At the HSE06+D3 level, 2H-AlP shows a formation energy of -0.68 eV per atom. When AlP (zinc blende, F-43m) is measured, the formation enthalpy is -167 kJ/mol (298 K).